(010)-oriented MnP-type palladium monogermanide surface, 5.4 Å film / GGA-PBEsol (remark: doubtful: it includes the strain energy of another functional's geometry) / surface formation energy: 1.23 J m⁻²
(001)-oriented FeSi-type manganese silicide surface, 9.0 Å film / GGA-PBE / work function φ: 4.26 eV
KNaH2S2 in Pm / PET-OMat-S+D3(BJ) (machine-learned potential) / mean atomic volume: 19.5 Å3/atom
SrCu2Ga in R-3m / PBE+D3(BJ) (remark: doubtful: it includes the strain energy of another functional's geometry) / ΔE_f: -0.19 eV/atom
ordered Sn0.25Ge0.75O2 in Immm / LDA / mean atomic volume: 9.7 Å3/atom
TaSnS3Se in Pm, 2D sheet, 1 layer / LDA+SOC / calculated E_gap: 0.00 eV
SnSi2 in Cm, In substituting for Sn (site 3 of 4), 1 in 12 / GGA-PBE (remark: doubtful: it includes the strain energy of another functional's geometry) / substitution energy: 0.28 eV
(11-20)-oriented magnesium germanium nitride surface in P3m1, 8.0 Å film / RPBE / ionization energy: 4.53 eV
NbWTe4 in P-6m2, Sb substituting for Nb, 1 in 4 / r2SCAN+rVV10 / N(E) within ~0.4 eV of E_F: 0.284 states/eV per atom
ordered InTe0.5Se0.5 in P6_3mc, Cd substituting for In (Cd_In) (next to 1 In and 3 Se), 1 in 16 / r2SCAN+D3(BJ) / substitution energy: 0.64 eV
(001)-oriented NaSb surface in P2_1/c, 11.2 Å film / GGA-PBE / surface formation energy: 0.18 J m⁻²
B27 titanium monosilicide / SevenNet-l3i5 (machine-learned potential) / mean atomic volume: 14.9 Å3/atom